formula & space group & method & remark & transverse elastic wave velocity in the polycrystal [km s⁻¹] & elastic Debye temperature θ$_{D}$ [K] & experimental value \\
\hline
MoPd6Al & P4/mmm & PBEsol & - & 2.895 & 396.0 & - \\
LiHTe & No. 11 & r2SCAN & doubtful: it relaxed to a cell whose proportions differ from the given one's by over 8% & 1.419 & 170.5 & - \\
CaB$_{2}$ZrS$_{3}$O$_{3}$ & No. 1 & PBEsol & - & 3.290 & 443.4 & - \\
Ca$_{2}$AgMg & No. 38 & HSE06 & - & 1.795 & 191.9 & - \\
ordered In$_{0.5}$Al$_{0.5}$P$_{0.5}$Sb$_{0.5}$ & No. 115 & r2SCAN & - & 2.714 & 298.7 & - \\
In$_{4}$GaAlP$_{6}$ & No. 156 & PBEsol & - & 2.857 & 330.6 & - \\
Zn$_{2}$HfSnO$_{6}$ & No. 146 & PBEsol & - & 2.405 & 358.6 & - \\
LaNiAl & No. 12 & PBEsol & - & 2.410 & 294.1 & LaNiAl (phase not stated): Debye temperature = 228 K (calorimetric, heat capacity) \\
HfScCoNi & No. 38 & HSE06 & - & 2.292 & 305.7 & - \\
Cu2CdSiSTeSe2 & Cm & PET-OMat-S (machine-learned potential) & - & 2.130 & 248.5 & - \\
TiRhPdAg & No. 47 & HSE06 & - & 2.939 & 396.8 & - \\
Ba4SbAs3O14 & C2/m & PBEsol & - & 3.486 & 485.5 & - \\
Mg2LaYSc2Pt4 & C222 & PET-MAD-S 1.6 (machine-learned potential) & - & 1.398 & 170.4 & - \\
Nb$_{3}$Cr & No. 71 & PBEsol & - & 1.642 & 221.0 & - \\
TiCuAl2 & I-4m2 & PBEsol & - & 3.506 & 477.2 & - \\
Mg$_{6}$S$_{3}$OSe$_{2}$ & No. 1 & SevenNet-l3i5 (machine-learned potential) & - & 2.759 & 329.7 & - \\